First-principles data

## orthorhombic GeO₄Ti (Cmmm)
a learned potential, Reuss's bound at 300 K, on a structure that the potential relaxed and DFT didn't results
KR (300 K, MLIP): 234.3 GPa

## rhombohedral Ag₂O₆TeZr (R3̄)
a learned potential, Reuss's bound at 300 K, on a structure that the potential relaxed and DFT didn't results
KR (300 K, MLIP): 178.4 GPa

## orthorhombic yttrium aluminum oxide Y₃AlO₆ (Cmc2₁)
a learned potential, Reuss's bound at 300 K, on a structure that the potential relaxed and DFT didn't results
KR (300 K, MLIP): 148.9 GPa

## double perovskite Ba₂LiO₆Re
a learned potential, Reuss's bound at 300 K, on a structure that the potential relaxed and DFT didn't results
KR (300 K, MLIP): 92.5 GPa

## LiEr4Ge4 (Pnma)
a learned potential, Reuss's bound at 300 K, on a structure that the potential relaxed and DFT didn't results
KR (300 K, MLIP): 75.0 GPa

## rhombohedral lanthanum scandium titanium sulfide LaSc₃TiS₈ (R3̄m)
a learned potential, Reuss's bound at 300 K, on a structure that the potential relaxed and DFT didn't results
KR (300 K, MLIP): 53.2 GPa

## rhombohedral Ba₂La₂O₁₂W₂Zn (R3̄)
a learned potential, Reuss's bound at 300 K, on a structure that the potential relaxed and DFT didn't results
KR (300 K, MLIP): 112.3 GPa